Computed values

At the GGA-PBEsol level, ordered In<sub>0.2</sub>Ga<sub>0.8</sub>As in I-4m2, tetragonal shows a lowest zone-center optical phonon frequency (negative if imaginary) of 45.74 cm-1.
At the GGA-PBE level, Nb1 Ru1 Sb1 in F-43m, cubic (lattice parameters set to NbCoSb values) shows a lowest zone-center optical phonon frequency (negative if imaginary) of 221.7 cm-1.
According to MACE-MPA-0 (machine-learned potential), GaAl2AsSb2 in Imm2 (at 1.5 GPa) has a lowest zone-center optical phonon frequency (negative if imaginary) of 67.45 cm-1.
According to CHGNet 0.3.0 (machine-learned potential), O5 Ti1 W1 in I4mm, tetragonal has a lowest zone-center optical phonon frequency (negative if imaginary) of -80.06 cm-1.
At the GGA-PBEsol level, WC-type MoP shows a lowest zone-center optical phonon frequency (negative if imaginary) of 411.2 cm-1.
According to AM05, half-Heusler NiMnSb in F-43m, cubic has a lowest zone-center optical phonon frequency (negative if imaginary) of 186.6 cm-1.
At the GFN1-xTB (tight binding) level, Ge1 N8 Si4 Ti1 in I-4, tetragonal shows a lowest zone-center optical phonon frequency (negative if imaginary) of 165.3 cm-1.
At the r²SCAN+D3(BJ) level, ordered Hg<sub>0.5</sub>Zn<sub>0.5</sub>S in P6<sub>3</sub>mc, hexagonal shows a lowest zone-center optical phonon frequency (negative if imaginary) of 24.17 cm-1.
At the PET-OMat-S (machine-learned potential) level, Cd1 Hg5 Te6 in C2, monoclinic shows a lowest zone-center optical phonon frequency (negative if imaginary) of 20.25 cm-1.
At the GGA-PBE level, ordered AlAs<sub>0.75</sub>Sb<sub>0.25</sub> in R3m, rhombohedral (-2% (0001) biaxial strain) shows a lowest zone-center optical phonon frequency (negative if imaginary) of 46.99 cm-1.
At the PBE+D3(BJ) level, S2 Zr1 in P-3m1, trigonal shows a lowest zone-center optical phonon frequency (negative if imaginary) of 158.9 cm-1.
According to GGA-PBE, Sr4Sb2O in I4/mmm (on the lattice of Ba4Sb2O) has a lowest zone-center optical phonon frequency (negative if imaginary) of -91.99 cm-1.
At the GGA-PBE level, Al4 Sr1 in I4/mmm, tetragonal (+3% strain along the [001] axis, no transverse cell relaxation) shows a lowest zone-center optical phonon frequency (negative if imaginary) of 69.93 cm-1.
At the GGA-PBE level, As1 Ga1 (uniaxial strain ε = -1.5% along [111]) shows a lowest zone-center optical phonon frequency (negative if imaginary) of 253.5 cm-1.
According to GFN1-xTB (tight binding), S8 Sn1 Ti2 W1 in C2/m, monoclinic has a lowest zone-center optical phonon frequency (negative if imaginary) of -84.61 cm-1.
At the PET-OMAD-S (machine-learned potential) level, PbZr3O4F6 in Fm-3m (at 8 GPa) shows a lowest zone-center optical phonon frequency (negative if imaginary) of 64.67 cm-1.